First-principles data

compound & space group & system & functional & remark & result \\
\hline
hafnium nickel silicide (HfNiSi3) & #10 & (100) in-plane biaxial strain of -0.8% & HSE06 & - & density of electronic states g(E) within roughly 0.2 eV on either side of the Fermi level 0.142 states/eV per atom; E_strain 2.191 meV/atom; average in-plane stress (σ_xx + σ_yy)/2 (tensile > 0) -2.934 GPa \\
intermetallic MgPd5Al4 & #123 & (100) in-plane biaxial strain of -3% & OFR2 & doubtful & E_strain 10.74 meV/atom \\
Li2MgNi3H9 & P-3m1 & +3% biaxial strain in the (0001) plane & rSCAN & - & density of electronic states g(E) within roughly 0.4 eV on either side of the Fermi level 0.139 states/eV per atom \\
BaPdPO6 & P312 & - & SevenNet-0 (machine-learned potential) & - & elastic stiffness constant C44 36.61 GPa; Hill-averaged Poisson ratio 0.334; longitudinal acoustic velocity (polycrystalline average) 5.408 km s⁻¹; speed of sound (shear waves, polycrystal) 2.699 km s⁻¹; Debye temperature Θ_D from the average sound velocity 374.2 K \\
manganese rhenium boride (MnRe7B8) & #8 & in the unit cell of MnFe7B8 & SCAN+rVV10 & - & density of electronic states g(E) within roughly 0.4 eV on either side of the Fermi level 0.395 states/eV per atom \\
intermetallic Ta2MoOs & #225 & in the unit cell of Ta2MoFe & MACE-MPA-0 (machine-learned potential) & - & compression modulus 433 GPa \\
intermetallic Co8Ag & #139 & - & PBEsol & - & density of electronic states g(E) within roughly 0.2 eV on either side of the Fermi level 1.177 states/eV per atom; near-E_F spin polarization -73.60 %; maximum local spin moment 1.767 Bohr magnetons \\
CuAgSb2O4 & #31 & - & PBEsol+U & - & directional harmonic mean hole mass ⟨1/m_h*⟩⁻¹ 3.033 mₑ \\
BaMg3Ge8O20 & #6 & - & PBEsol & doubtful: two programs disagree under PBEsol & directional harmonic mean hole mass ⟨1/m_h*⟩⁻¹ 2.584 mₑ \\
Li2HgGeS2Se2 & #42 & (001) in-plane biaxial strain of +2% & GLLB-SC & doubtful & directional harmonic mean hole mass ⟨1/m_h*⟩⁻¹ 0.672 mₑ \\
intermetallic Mn6CoAl & #123 & - & SevenNet-l3i5 (machine-learned potential) & - & elastic stiffness constant C44 113.6 GPa; Hill-averaged Poisson ratio 0.263; longitudinal acoustic velocity (polycrystalline average) 5.141 km s⁻¹; speed of sound (shear waves, polycrystal) 2.916 km s⁻¹; Debye temperature Θ_D from the average sound velocity 428.9 K \\
PdNi5B2 & Immm & - & LDA & - & density of electronic states g(E) within roughly 0.2 eV on either side of the Fermi level 0.553 states/eV per atom \\
Mo2TaNbAs6 & Cm & at 12 GPa & r2SCAN+D3(BJ)+SOC & - & density of electronic states g(E) within roughly 0.2 eV on either side of the Fermi level 0.373 states/eV per atom \\
C12H16NiO2Te8 & #2 & - & rVV10 & - & density ρ 3.708 g/cm³; mean nearest-neighbor separation 1.393 angstrom; unit-cell edge length a 7.571 angstrom; cell length b 8.247 angstrom; unit cell dimension c 10.18 angstrom; mean first-shell distance ⟨R⟩ for the Te site 2.167 angstrom \\
C13H16Ru & P-1 & - & vdW-DF-cx & - & calculated lowest direct band-gap energy E_dir 3.230 eV \\
YSiTe3 & #162 & - & PBEsol & - & directional harmonic mean hole mass ⟨1/m_h*⟩⁻¹ 0.335 mₑ \\